DFT results

With DFT (r2SCAN), we obtain for SrIn3Ga2 (Immm, orthorhombic) a real part of the dielectric function at 633 nm of -6.6 and an absorptive part ε2 of the complex permittivity for 633 nm light of 30. Calculations on La2ZnIn8 (P4/mmm, tetragonal) with DFT (r2SCAN) yield a real part of the dielectric function at 633 nm of -19 and an absorptive part ε2 of the complex permittivity for 633 nm light of 22. With DFT (r2SCAN), we obtain for YMg5Ag2 (Immm, orthorhombic) a real part of the dielectric function at 633 nm of -13 and an absorptive part ε2 of the complex permittivity for 633 nm light of 18. With DFT (r2SCAN), we obtain for La2PdCuAs2O2 (P-4m2, tetragonal) a real part of the dielectric function at 633 nm of 8.2 and an absorptive part ε2 of the complex permittivity for 633 nm light of 1.0. With DFT (r2SCAN), we obtain for YRhP (I41md) a real part of the dielectric function at 633 nm of -0.54 and an absorptive part ε2 of the complex permittivity for 633 nm light of 16. Calculations on V2MoCr3 (Cmmm) with DFT (r2SCAN) yield a real part of the dielectric function at 633 nm of 18 and an absorptive part ε2 of the complex permittivity for 633 nm light of 32. With DFT (r2SCAN), we obtain for Ti2Ni2Sn (P4/mbm, tetragonal) a real part of the dielectric function at 633 nm of 0.90 and an absorptive part ε2 of the complex permittivity for 633 nm light of 31. With DFT (r2SCAN), we obtain for CaPt4Au (F-43m, cubic) a real part of the dielectric function at 633 nm of -4.1 and an absorptive part ε2 of the complex permittivity for 633 nm light of 15.